Calculated properties

When triclinic In2AlGaSe6 [P1] (at 6 GPa) is calculated with GGA-PBEsol (remark: doubtful), the static dielectric constant ε0 is 13.3.